Simulation summary

According to r2SCAN+D4, MgZn₂O₃ in Cm (Cm atomic arrangement with 39% mixed pairs) (remark: doubtful: it includes the strain energy of another functional's geometry) has an energy relative to the Cm order with 50% unlike pairs of 7.453 meV/atom.
At the LDA level, SnSSe in Cm (Cm atomic arrangement with 42% mixed pairs) (remark: doubtful: it includes the strain energy of another functional's geometry) shows an energy relative to the Cm order with 50% unlike pairs of 0.417 meV/atom.
At the PET-OMAD-S (machine-learned potential) level, In3As2Sb in Cm shows an energy relative to the Cm order with 50% unlike pairs of 5.635 meV/atom.
According to PET-MAD-S 1.6 (machine-learned potential), Ga₅Al₃N₈ in P1 has an energy relative to the Cm order with 50% unlike pairs of -1.081 meV/atom.
According to PBEsol+D3(BJ), GaAlN₂ in Cm (Cm atomic arrangement with 44% mixed pairs) (remark: doubtful: it includes the strain energy of another functional's geometry) has an energy relative to the Cm order with 50% unlike pairs of 1.314 meV/atom.
At the GFN1-xTB (tight binding) level, W₄S₃Se₅ in Cm (Cm atomic arrangement with 45% mixed pairs) shows an energy relative to the Cm order with 50% unlike pairs of 1.251 meV/atom.
According to PBE, InAl₂Sb₃ in Cm has an energy relative to the Cm order with 50% unlike pairs of 7.317 meV/atom.
At the r²SCAN level, In₃P₂As in Cm (Cm atomic arrangement with 44% mixed pairs) shows an energy relative to the Cm order with 50% unlike pairs of 1.599 meV/atom.